formula, space group, functional, conduction-band effective mass [m₀]
Cs3RbSe2, P-4m2, HSE06, 0.34